First-principles data

| compound | space group | system | functional | E_form [eV] |
|---|---|---|---|---|
| NaTiSi2O6 pyroxene | C2/c, no. 15 | neutral Ti vacancy defect (Vac_{Ti}), relative to the pure elements, supercell of 40 atoms | SevenNet-0 (machine-learned potential) | 3.36 |